La$_{4}$YGa$_{5}$ [P4/mmm], (1 0 1) face, 3.6 Å film
functional: r2SCAN
N(E) within ~0.2 eV of E$_{F}$: 1.250 states/eV per atom

Sc$_{2}$In$_{2}$S [R$\bar{3}$m], (11$\bar{2}$0) face, 5.2 Å film
functional: EV93
N(E) within ~0.2 eV of E$_{F}$: 0.868 states/eV per atom

La$_{3}$Al$_{4}$Ge$_{2}$ [C2/m], (0 1 0) face, 4.3 Å film
functional: PBEsol
N(E) within ~0.2 eV of E$_{F}$: 0.614 states/eV per atom

LaZrCu [Cmcm], (0 0 1) face, 12.3 Å film
functional: BLYP
N(E) within ~0.2 eV of E$_{F}$: 1.193 states/eV per atom

AuIn2 [Fm-3m]
functional: r2SCAN+SOC
N(E) within ~0.2 eV of E$_{F}$: 0.326 states/eV per atom
Fermi velocity averaged over the Fermi surface: 11.38 10⁵ m/s

Ni2Se3S [C2/m], sheet, 2 layers
functional: MS0
N(E) within ~0.2 eV of E$_{F}$: 0.449 states/eV per atom

Y3ScAl4 [P4/mmm], (110) surface, 12.4 Å film
functional: HSE06
N(E) within ~0.2 eV of E$_{F}$: 0.376 states/eV per atom

Ca3ZnAl3Sn2 [P-62m], (10-10) surface, 6.3 Å film
functional: r2SCAN
N(E) within ~0.2 eV of E$_{F}$: 0.589 states/eV per atom